r2SCAN+U gives CuO [P4₂/mmc, no. 131] (temperature: 300) (remark: without scattering by spins) a largest principal value of the r2SCAN+U BTE lattice thermal conductivity tensor at 300 K of 67.69 W/m-K, an average lattice thermal conductivity of the isotopically pure crystal at 300 K (BTE, r2SCAN+U) of 58.11 W/m-K, a κL along a at 300 K (BTE, r2SCAN+U) of 67.69 W/m-K, a κ_lat,b (300 K, BTE, r²SCAN+U) of 67.69 W/m-K and a r²SCAN+U Boltzmann transport lattice thermal conductivity κ_lat along [001] at 300 K of 32.40 W/m-K. Experimentally, CuO (C2/c) has a thermal conductivity of 13.5 W/(m K) (298 K) and a thermal conductivity of 17.65 W/(m K) (300 K). r2SCAN+U gives Mg₄VO₅ [R3̄m, no. 166] (temperature: 300) (remark: without scattering by spins) a largest principal value of the r2SCAN+U BTE lattice thermal conductivity tensor at 300 K of 30.52 W/m-K, an average lattice thermal conductivity of the isotopically pure crystal at 300 K (BTE, r2SCAN+U) of 28.77 W/m-K, a κL along a at 300 K (BTE, r2SCAN+U) of 30.52 W/m-K, a κ_lat,b (300 K, BTE, r²SCAN+U) of 30.52 W/m-K and a r²SCAN+U Boltzmann transport lattice thermal conductivity κ_lat along [001] at 300 K of 17.84 W/m-K. r2SCAN+U gives CuBe₂CoO₄ [P3̄m1, no. 164] (temperature: 300) a largest principal value of the r2SCAN+U BTE lattice thermal conductivity tensor at 300 K of 156.21 W/m-K, an average lattice thermal conductivity of the isotopically pure crystal at 300 K (BTE, r2SCAN+U) of 129.63 W/m-K, a four-phonon scattering fraction for heat-carrying modes at 300 K from the Boltzmann transport equation with r2SCAN+U of 4.9 %, a r2SCAN+U BTE phonon MFP at 50% thermal conductivity accumulation at 300 K of 85.5 nm, a κL along a at 300 K (BTE, r2SCAN+U) of 156.21 W/m-K and a κ_lat,b (300 K, BTE, r²SCAN+U) of 156.21 W/m-K. r2SCAN+U predicts that Ba10HgPtV6O24 [P3] (temperature: 300) has a largest principal value of the r2SCAN+U BTE lattice thermal conductivity tensor at 300 K of 0.69 W/m-K, an average lattice thermal conductivity of the isotopically pure crystal at 300 K (BTE, r2SCAN+U) of 0.58 W/m-K, a four-phonon scattering fraction for heat-carrying modes at 300 K from the Boltzmann transport equation with r2SCAN+U of 19.2 %, a r2SCAN+U BTE phonon MFP at 50% thermal conductivity accumulation at 300 K of 12.5 nm, a κL along a at 300 K (BTE, r2SCAN+U) of 0.53 W/m-K and a κ_lat,b (300 K, BTE, r²SCAN+U) of 0.53 W/m-K.